At the PBEsol level, tetragonal Sr2PdH4 [#139] shows a ΔEf of -0.58 eV/atom.
According to PBEsol, tetragonal RuIn2 [#123] has a ΔEf of -0.07 eV/atom.